Calculated properties

Si-terminated hexagonal MoSi2(10-11) with adsorbed SiH2N(CH3)2 by rev-vdW-DF2 (remark: the surface itself rearranges; some starts fell apart, so it may be short-lived) → maximum Si-H bond length within the adsorbate 1.74 angstrom
P impurity at the hcp Ru (11-24)[1-100] symmetric tilt GB, interstitial impurity, 3.1 impurity atoms per nm² by LAK + Landauer transport (remark: the same calculation in r2SCAN missed its lab check on pure metals' clean boundaries; may not be converged) → change in specific resistance relative to the clean grain boundary -0.098 fΩ m², area-normalized resistance 0.651 fΩ m², mean electron reflectivity 53.5 %, ballistic Landauer conductance per unit area 0.8215 ×10¹⁵ S/m²
a bilayer of WSSe (S-W-Se from the bottom) on WSSe (Se-W-S from the bottom) in AbA BaB stacking, sites lettered from the bottom, anions in capitals by HSE06 on r2SCAN+rVV10 geometries (remark: not checked against measurements) → computed E_gap 1.71 eV
orthorhombic rhodium silicide in Pnma, #62, Si_Rh–V_Rh defect complex by RPBE (remark: not checked against measurements) → Eb for Rh vacancy and Si on Rh's site (positive if bound) 0.46 eV
the reaction BHOC(CH3)(CHC(CH3)(O))* → BOC(CH3)(CHC(CH3)(O))* + H* on Rh(111) by non-spin-polarized r2SCAN+rVV10//rev-vdW-DF2 (remark: the same calculation in rev-vdW-DF2 missed its lab check; these minima needn't be the lowest) → forward activation energy from the local minimum immediately preceding the transition state 0.014 eV, reverse activation energy relative to the adjacent product-side local minimum 0.006 eV
Br-loss channel forming GeF⁻ in DEA to gaseous GeFBr by CCSD(T)//ωB97X-D3(BJ) (remark: not checked against measurements) → reaction threshold energy from thermochemistry at 0 K 2.59 eV
amorphous SiO2 surface with an OH density of 4.1 nm⁻², reaction O-H* + Mo(cht)(CO)3 → O-Mo(CO)3(cht·H)* (Mo(cht)(CO)3 = tricarbonyl(cycloheptatriene)molybdenum) at a full inhibitor layer of (dimethylamino)trimethylsilane (bound by SiMe3(NMe2) + H* → SiC3H9* + C2H7N; 2.8 per nm²), cell footprint 1.45 nm², gas pressure set to 10 Pa by transition-state theory on rev-vdW-DF2//r2SCAN+rVV10 (remark: not checked against measurements; an upper limit; from a constrained structure, not a true saddle; one patch of a glass that a learned potential made; the slab has a lower form; the true top may be higher; with estimated vibrations) → Arrhenius activation energy of the reaction from the adsorbed state at 250 °C 2.22 eV, log10 of the rate constant from the adsorbed state in s⁻¹ at 250 °C -8.8, decadic logarithm of the reaction probability per incident molecule at 250 °C -22.7
dissociative electron ionisation of isolated TiCl4(CO) (products: TiCl4, CO⁺, 2 e⁻) by r2SCAN-D4//ωB97X-D3(BJ) (remark: not checked against measurements) → reaction threshold energy from thermochemistry at 0 K 13.86 eV
aqueous In-N bond-breaking reaction between HF and the [In(OH)3-NH2]⁻ cluster model of InN in caustic solution, 3 added explicit waters, c(etchant) = 1 mol/L, via initial addition of the new group to the metal by ωB97M-V/C-PCM//B3LYP-D4 (remark: this method missed its lab check; the change with temperature is unreliable; the metal has fewer neighbors than in many solids, so may react far more easily than its film; the metal may hold too few waters; ωB97M-V's barriers on metals are below measured ones) → log10 of the Eyring rate constant per bond (s⁻¹) at 80 °C and 1 M etchant 6.9
a 4-layer stack of MoSe2 in AbA BcB AbA BcB stacking, sites lettered from the bottom, anions in capitals, doped by two symmetric gates, carriers at 300 K, atoms held fixed by DFT (LDA) (remark: not checked against measurements) → p_3/p_tot (layers numbered from the bottom) at hole doping p_tot = 1×10¹³ cm⁻² 0.35, p_4/p_tot (layers numbered from the bottom) at hole doping p_tot = 1×10¹³ cm⁻² 0.11, p_1/p_tot (layers numbered from the bottom) at hole doping p_tot = 0.3×10¹³ cm⁻² 0.12, p_2/p_tot (layers numbered from the bottom) at hole doping p_tot = 0.3×10¹³ cm⁻² 0.44, p_3/p_tot (layers numbered from the bottom) at hole doping p_tot = 0.3×10¹³ cm⁻² 0.35, p_4/p_tot (layers numbered from the bottom) at hole doping p_tot = 0.3×10¹³ cm⁻² 0.09
O vacancy holding one H in amorphous In-Zn oxide (In:Zn = 1:5), avg. over sites by hybrid DFT (HSE06) (remark: a learned potential made the glass; not checked against measurements) → minimum one-step diffusion barrier for H hopping between metal neighbors in the +1 charge state 1.25 eV
the gas-phase dissociative ionization e⁻ + Si(nPr)F3 → SiF3⁺ + nPr + 2 e⁻ by PBE0-D3(BJ)//ωB97X-D3(BJ) (remark: not checked against measurements) → reaction threshold energy from thermochemistry at 0 K 13.27 eV
niobium film strained to the in-plane lattice constant of bare cubic TaN(100), 1 monolayer by r2SCAN+rVV10 (remark: depends on the slab's thickness, as the crystal is unstable; a soft, vacancy-free slab, unlike the real crystal; the slab's layers can slide, which moves energies by 0.2 eV) → electron work function 4.34 eV, d_min between first-ML atoms and substrate N 2.15 angstrom, first-layer Bader charge per atom 0.35 e, absolute Hirshfeld spin moment per atom of the top layer 0.20 μB, top-layer εd relative to EF 0.55 eV
an isolated pair of neutral Mg and Al atoms, lowest electronic state found, classical scattering by the repulsive part of the potential, by centre-of-mass energy by scalar-relativistic Hartree-Fock (remark: not checked against measurements) → transport cross section at 100 eV 2.47 Å², transport cross section at 300 eV 1.36 Å², transport cross section at 1000 eV 0.571 Å², transport cross section at 3000 eV 0.225 Å²
gaseous Ru(allyl)(CO), name: (allyl)(carbonyl)ruthenium by ωB97M-V without VV10//ωB97X-D3(BJ) → permanent dipole moment (PDM) 2.07 D
the aqueous cleavage of the Si-N bond of Si(OH)3-NHSiH3 (a cluster model of silicon nitride) by HF2⁻ with NH4⁺, 3 further explicit waters, etchant at 1 mol/L, its parts already together, an alternative to the lowest path found, associative path by LC-ωPBE-D3(BJ)/SMD//B3LYP-D4 (remark: this method missed its lab check; ωB97M-V's Si-N barriers are far below those from measured etch rates) → largest free energy barrier at 25 °C measured from the reactants or any preceding minimum 63.3 kJ/mol
near-interface O dangling-bond defect (O bonded to two Hf) with additional H in a-HfO2/monolayer WSe2, 1.4 Å into the a-HfO2 from interface 2 by HISS (remark: one site in one model; a lower structure may be missing; not checked against measurements) → passivation reaction energy (negative if exothermic) exchanging atoms with H2 molecules (Fermi level at mid-gap of monolayer WSe2) -1.13 eV
a-InGaZnO4 at a low density of 4.75 g/cm³, In atom (bonded to 4 O and 1 H; to 5 O without the defect; 1.98 Å from the defect) at an O vacancy holding two H (charge 0; as two H on metals; the missing O was bonded to 2 In and 1 Ga; nearest metals Ga at 1.7 Å, In at 2.0 Å, In at 2.4 Å, Ga at 3.3 Å and Zn at 3.8 Å) by DFT (r2SCAN) (remark: such values missed their lab check, which had only other elements; a learned potential made the glass) → ¹¹⁵In nuclear quadrupole coupling constant (C_Q) -131 MHz, quadrupolar asymmetry parameter ηQ 0.50
bare W(110), reaction MoCl5 → MoCl4* + Cl* at a full inhibitor layer of iodoethane (bound by EtI → C2H4* + I* + ½ H2; 2.7 per nm²), less one molecule per cell,, 1.48 nm² cell, gas at 10 Pa by transition-state theory on optB88-vdW//r2SCAN+rVV10 (remark: not checked against measurements; an unconfirmed saddle; its electronic state is in doubt; the inhibitors move aside, over an unknown barrier; the product can fall back, so it assumes a further step that takes 1 s; the reference layer relaxed to a lower form; with estimated vibrations) → base-10 logarithm of the per-site net rate in s⁻¹ at 250 °C, assuming no competing reactions -0.7, base-10 logarithm of the per-site net rate in s⁻¹ at 400 °C, assuming no competing reactions -0.4, base-10 logarithm of the per-site net rate in s⁻¹ at 550 °C, assuming no competing reactions -0.1
H interstitial in amorphous In-Ga-O (In:Ga = 1:1), S8 (180-atom structural model) by HISS (remark: a learned potential made the glass; not checked against measurements) → E_CBM − ε(+1/-1) for the lowest-energy site at each q (hydride only at q = -1) -0.78 eV, E_CBM − ε(+1/-1), each charge state in its own ground-state site -0.70 eV
single iridium atom on the (111) face of silver by r2SCAN+rVV10 (remark: this method missed its lab check on barriers) → ΔE_hop, easy direction 0.035 eV
(10-13)[1-210] symmetric tilt grain boundary in AlB2-type TiB2 by RPBE (remark: not checked against measurements) → σGB (grain boundary energy) 2.491 J m⁻²
amorphous Al2O3 on amorphous SiO2, Al atom (bonded to 4 O at 1.73 to 1.78 Å; 4.8 Å from the defect's centre; 0.9 Å into the amorphous Al2O3 from the interface) at interstitial H (charge -1; 0.5 Å into the amorphous Al2O3 from the interface) in a stack by PBEsol ΔSCF on HSE06 geometries (remark: atoms' shifts narrowly missed their lab check; one small model of the interface; includes a wider rearrangement of the stack; the frozen core made Al's shifts 12% off in test molecules) → Al 2p CLS, screening part (ref. mean line inside defect-free a-Al2O3) 0.17 eV
MoHCp(CO)3 adsorbed on Mo(110) by rev-vdW-DF2 (remark: some starts fell apart, so it may be short-lived) → shortest Mo_ads–Mo_surf distance 2.85 angstrom, d_min(C–Mo), adsorbate C to surface Mo 2.08 angstrom, d_min(O–Mo), adsorbate O to surface Mo 2.13 angstrom, d_min(H–Mo), adsorbate H to surface Mo 1.87 angstrom, maximum Mo-C bond length within the adsorbate 2.35 angstrom, longest intra-adsorbate C-C bond length 1.43 angstrom
(2×1)-reconstructed Si(100) surface with one Si–NH2 and one Si–H per dimer, all Si–NH2 on the same side of the row, B atom (bonded to 3 Cl, and to N of the surface) of intact adsorbed BCl3, surface coverage 0.85 nm⁻² by r2SCAN+rVV10 → min. B-Cl bond distance 1.84 angstrom, maximum bond distance r_max(B–Cl) 1.86 angstrom, B(adsorbate)-N(surface) bond distance 1.58 angstrom, z − z(top heavy atom of the adsorbate-free surface) 0.7 angstrom
amorphous indium gallium zinc oxide with an atomic ratio of In:Ga:Zn = 3:2:1, O atom (neighbours Ga at 1.92 Å (which has 5 O), In at 2.17 Å (6 O), In at 2.20 Å (5 O), In at 2.32 Å (5 O)), no defects, quench #1 by DFT (r2SCAN) (remark: not checked against measurements; a learned potential made the glass) → initial-state O 1s binding energy relative to the average for oxygen in the defect-free film 0.04 eV
gaseous InS, name: indium monosulfide by r2SCAN-D4//ωB97X-D3(BJ) (remark: not checked against measurements) → IE_v 8.79 eV, adiabatic ionisation potential (AIP) 8.56 eV, EA_v 2.57 eV, adiabatic electron affinity 2.59 eV, anion VDE 2.59 eV
aqueous conversion of [Pb(C6H5O7)(H2O)2]⁻ (roughly square pyramidal, singlet, ligand bound by 1 alcohol OH and 2 carboxyl O, protonated at coordinated alcohol O) to [Pb(C6H5O7)(H2O)]⁻ (seesaw, singlet, ligand bound by 1 alcohol OH and 2 carboxyl O, protonated at coordinated alcohol O), balanced by liquid water; ligand, in any protonation state: citrate by ωB97M-V/SMD//B3LYP-D4 with no outer waters (remark: not checked against measurements) → ΔG°(25 °C) -3.1 kJ/mol
RuAl(110) slab, initially bare, with F surface coverage of 1.0 atoms per square nanometre, reaction HF(g) → F(surface) + 1/2 H2(g), in-plane supercell area: 1.00 nm2 by RPBE//r2SCAN+rVV10 (remark: r2SCAN+rVV10 missed its lab check; r2SCAN+rVV10's magnetism here may be an artefact) → mean ΔE_rxn from zero up to this coverage -0.41 eV
one Re atom on free-standing nanoporous graphene with a F-terminated one-ring pore (6 C atoms removed, 6 rim atoms each bonded to one F) by RPBE on r2SCAN+rVV10 geometries (remark: the same calculation in r2SCAN+rVV10 missed its lab check; a lower state that displaces an atom of the sheet isn't counted) → lowest-energy-site energy with respect to an adatom on the pristine monolayer -0.55 eV
V_O in a-Ga-Zn-O (Ga:Zn = 1:1), S8 (162-atom structural model) by HSE06 (relaxed in HSE06) + transition-state theory with r2SCAN prefactors (remark: a learned potential made the glass; not checked against measurements) → common logarithm of the defect's diffusion coefficient in cm² s⁻¹, charge state +2, 100 °C -30.3, common logarithm of the defect's diffusion coefficient in cm² s⁻¹, charge state +2, 200 °C -23.8, common logarithm of the defect's diffusion coefficient in cm² s⁻¹, charge state +2, 300 °C -19.6, common logarithm of the defect's diffusion coefficient in cm² s⁻¹, charge state +2, 400 °C -16.7
N vacancy near the interface of Si3N4 deposited on the polar faces of Al0.25Ga0.75N, 3.4 Å into the amorphous Si3N4 from interface 1, the metal face, (0001), of Al0.25Ga0.75N against Si3N4, at a site bonded to 3 Si, Fermi level at the VBM of Al0.25Ga0.75N, against N2 molecules by DFT (r2SCAN) (remark: one site in one model; includes a wider rearrangement of the stack; not checked against measurements) → defect formation energy in charge state 0 5.51 eV, defect formation energy in charge state -1 7.98 eV